DFT results

Compound  Space group  Method  Remark  E_f [eV per atom]
Zr6RhNi  Pm-3  LDA  -  -0.22
BaGa2SiN4  I-42m  LDA  doubtful: it includes the strain energy of another functional's geometry  -0.76
NaAg2AlCl6  R3  r2SCAN  -  -1.37
PbHgSe2  R3m  MS-PBEl  doubtful: it includes the strain energy of another functional's geometry  -0.18
Cd2InAl3O8  R-3m  LDA  -  -2.66
RbMg4SbBi2  P4/mmm  LDA  -  -0.42
GeBiTe3  R-3  SCAN+rVV10  -  -0.11
Ge3S2Se  P4/mmm  SevenNet-l3i5 (machine-learned potential)  -  -0.18
BeCd4STe4  Imm2  N12  -  -0.32
TiNiSi2  Pmn21  MACE-MPA-0 (machine-learned potential)  -  -0.57
ZnZrNi2  P4/mmm  SevenNet-l3i5 (machine-learned potential)  -  -0.32
BaMgPtGe2  I-4m2  r²SCAN+SOC  -  -0.65